With PET-OMat-S (machine-learned potential), we obtain for tetragonal GeO$_{2}$ ((001) biaxial strain, ε = +2.25%) an E$_{strained}$ − E$_{unstrained}$ of 8.357 meV/atom and a mean in-plane stress σ$_{∥}$ (positive = tensile) of 5.714 GPa.